DFT results

At the phonons alone in PBEsol, at 300 K level, the potassium molybdenum rhenium oxide K2Mo3ReO12 in Fmmm, no. 69 shows an electron MFP at 300 K of 15.6 nm. According to DFT-PBEsol, B2 CuBe has a magnetic moment of 0.00 μB per atom. According to r2SCAN+U, the iron tantalum oxide FeTaO4 in P2_1/c, no. 14 has a frequency of the lowest-lying optical mode of 59 cm-1. At the r2SCAN+rVV10 level, the barium silver phosphide Ba2AgP in R-3m, no. 166 shows an incompressibility of 25 GPa. At the DFT (r2SCAN) level, the lithium copper antimonide Li2CuSb in P4/nmm, no. 129 shows a heat of formation of -0.43 eV/atom. At the r2SCAN+rVV10 level, the cesium potassium tantalum telluride CsK2TaTe4 in Pnma, no. 62 shows an average volume per atom of 40.8 A^3/atom. At the hybrid DFT (HSE06) level, LiZn2AlS4 in I-4 shows a calculated smallest direct gap of 4.04 eV, a density of 3.08 g/cm^3 and a decomposition energy (negative if stable) of 11 meV/atom. According to Boltzmann equation in r2SCAN, the silver aluminum selenide AgAlSe2 in P2_12_12_1, no. 19 (temperature: 300) has a mean κ_lat at T = 300 K obtained by solving the phonon Boltzmann equation with r2SCAN force constants of 0.45 W/mK, a mean fractional phonon linewidth at T = 300 K from r²SCAN Boltzmann transport calculations of 5.27 % and a coherence fraction κC/(κP + κC) at 300 K from r2SCAN BTE calculations of 46.07 %.